DFT results

Q: What does r²SCAN give for cubic Fe (space group Im-3m, no. 229) (stretched along [100], otherwise unconstrained) (remark: not checked against measurements; functionals differ widely for this metal)?
A: The engineering tensile strain at the peak stress is 15 %.

Q: What does r²SCAN give for tetragonal WSi2 (space group I4/mmm, no. 139) (C11b-type, [001] tensile loading, transverse and shear stresses relaxed) (remark: not checked against measurements; in r2SCAN an instability sets in before the peak)?
A: The engineering tensile strain at the peak stress is 17.5 %.

Task: estimate the GGA-PBEsol result for Mo (space group Im-3m) (in tension along [221], other stresses relaxed) (remark: not checked against measurements; in r2SCAN an instability sets in before the peak).
Answer: engineering tensile strain at the peak stress 23.5 %

Task: estimate the RPBE result for BAs (space group F-43m) (in tension along [100], other stresses relaxed) (remark: not checked against measurements).
Answer: engineering tensile strain at the peak stress 30 %

Q: What does RPBE give for hexagonal MoP (space group P-6m2, no. 187) (structure type WC, tensile axis ∥ [2-1-10], other σij = 0) (remark: not checked against measurements)?
A: The engineering tensile strain at the peak stress is 15 %.

Q: What does r²SCAN give for BN (space group F-43m) (in tension along [110], other stresses relaxed) (remark: not checked against measurements; in r2SCAN an instability sets in before the peak)?
A: The engineering tensile strain at the peak stress is 22.5 %.

Q: What does RPBE give for hexagonal WC (space group P-6m2, no. 187) (structure type WC, tensile axis ∥ [2-1-10], other σij = 0) (remark: not checked against measurements)?
A: The engineering tensile strain at the peak stress is 25 %.

Task: estimate the RPBE result for hexagonal GaN (space group P63mc, no. 186) (wurtzite, uniaxial tension along [2-1-13], all other stress components relaxed) (remark: not checked against measurements).
Answer: engineering tensile strain at the peak stress 17.5 %

Q: What does GGA-PBEsol give for cubic InSb (space group F-43m, no. 216) (stretched along [100], otherwise unconstrained) (remark: not checked against measurements)?
A: The engineering tensile strain at the peak stress is 27.5 %.

Q: What does r²SCAN give for cubic GaAs (space group F-43m, no. 216) (stretched along [211], otherwise unconstrained) (remark: not checked against measurements)?
A: The engineering tensile strain at the peak stress is 17.5 %.

Q: What does RPBE give for hexagonal SiC (space group P63mc, no. 186) (4H, tensile loading ∥ [0001], uniaxial stress state) (remark: not checked against measurements)?
A: The engineering tensile strain at the peak stress is 15 %.

Q: What does RPBE give for hexagonal ZnO (space group P63mc, no. 186) (wurtzite, uniaxial tension along [2-1-10], all other stress components relaxed) (remark: not checked against measurements)?
A: The engineering tensile strain at the peak stress is 21.2 %.

Task: estimate the GGA-PBEsol result for trigonal SiO2 (space group P3121, no. 152) (α-quartz phase, tensile loading in the [10-1-1] direction, remaining stresses relaxed to zero) (remark: not checked against measurements; the functionals may not fail in the same way; the indices depend on the axes' setting, which may be turned 180° about c from the usual one).
Answer: engineering tensile strain at the peak stress 4.1 %

Q: What does r²SCAN give for cubic Ni (space group Fm-3m, no. 225) (stretched along [110], otherwise unconstrained) (remark: not checked against measurements)?
A: The engineering tensile strain at the peak stress is 8.5 %.

Task: estimate the r²SCAN result for cubic InP (space group F-43m, no. 216) (stretched along [211], otherwise unconstrained) (remark: not checked against measurements).
Answer: engineering tensile strain at the peak stress 20 %

Q: What does GGA-PBEsol give for cubic C (space group Fd-3m, no. 227) (stretched along [211], otherwise unconstrained) (remark: not checked against measurements)?
A: The engineering tensile strain at the peak stress is 14 %.